Simulation summary

hexagonal ZrCrN₂ in #187; DFT-PBE (remark: not the ground state); magnetization M 0.75 Bohr magnetons per atom